Computed values

We ran r2SCAN-D4//ωB97X-D3(BJ) on the gas-phase dissociative ionization e⁻ + SiH2(NEt2) → SiH2⁺ + NEt2 + 2 e⁻ (remark: not checked against measurements) and found that its thermochemical threshold Eth(0 K) is 11.91 eV. When the band of the torsion of SH bonded to Ge (one mode per cell) on 2×1-reconstructed (100) face of germanium with each row consisting of identically oriented SH–Ge–Ge–H dimers (cell covering 1.3 square nanometres) is calculated with PBEsol (remark: not checked against measurements; rough, from few k-points), the integrated IR absorption intensity per cell, summed over both in-plane polarisations is 2.7 km/mol. We ran r²SCAN on an O atom (bonded to 1 In, 1 Ga and 1 Zn at 1.82 to 2.11 Å) in amorphous InGaZnO4 (pristine structure from quench run 7) (remark: such values missed their lab check; a learned potential made the glass) and found that its C_Q(¹⁷O) is 3.44 MHz and its EFG tensor asymmetry is 0.70. We ran r2SCAN+rVV10 on the reaction Br* + H* → HBr(g) (recombinative desorption) at the two atoms of one dimer (Ge-Br and Ge-H) on Si(001)-(2×1) with all other surface sites capped by H (cell cross-section 2.36 nm² parallel to the surface) (remark: the saddle may be that of another motion) and found that its d(Br–H) at the TS (bond formed) is 1.42 Å, its transition-state interatomic distance of the Ge–H bond broken in the reaction is 4.00 Å, its transition-state interatomic distance of the Ge–Br bond broken in the reaction is 2.95 Å and its lower bound on the TS imaginary frequency is 96 cm^-1.